4H-SiC (P63mc) doped with arsenic to 1.0×10²¹ cm⁻³ (2.08% of the carbon sites), neutral impurity under periodic boundary conditions, hexagonal-layer site surrounded by 4 Si, site-symmetry group 3m, cell held at the undoped r2SCAN lattice, without spin-orbit coupling | r²SCAN (remark: not checked against measurements; another form is close in energy, and other methods may prefer it) | penetration of the Fermi level into the conduction band of the impurity-free host with as many electrons in a uniform positive background: 0.332 eV
isolated slab with 5 metal-atom layers built from bulk P42/nmc HfO2 in the (101) orientation, both surfaces with 1 × (2 F in place of one O) per 45 Å² cell each, indexed to a 3.6 Å × 3.6 Å × 5.2 Å cell | r2SCAN+rVV10 (remark: not checked against measurements; it may have no barrier to the lower form; only metastable) | expansion (+) or contraction (−) of the 1–2 cation layer spacing relative to bulk (numbering starts at the outermost layer, both faces averaged): -0.1 % | expansion (+) or contraction (−) of the 2–3 cation layer spacing relative to bulk (numbering starts at the outermost layer, both faces averaged): 0.2 %
amorphous In2O3, O atom (neighbours In at 2.13 Å (which has 5 O), In at 2.15 Å (6 O), In at 2.51 Å (6 O), In at 2.54 Å (6 O); 1.97 Å from the defect) at an O vacancy (charge +2; the missing O was bonded to 4 In; nearest metals In at 2.0 Å, In at 2.4 Å, In at 2.5 Å, In at 2.7 Å and In at 3.2 Å) | LAK ΔSCF on r2SCAN geometries (remark: not checked against measurements; a learned potential made the glass; includes a lasting rearrangement of the glass; without the cell's charged background, about 0.2 eV higher per unit of positive charge) | O 1s core-level shift (CLS) from the mean O binding energy in the pristine film: 0.47 eV
fourth transition state in the aqueous cleavage of the Si-N bond of Si(NH2)F2-NHSiH3 (a cluster model of silicon nitride) by HF, 3 further explicit waters, etchant at 1 mol/L, associative path; at this point: Si-N breaks | B3LYP-D4/C-PCM | length of the Si–N bond to the leaving group: 3.139 Å | imaginary-mode frequency ν_i (magnitude): 67 1/cm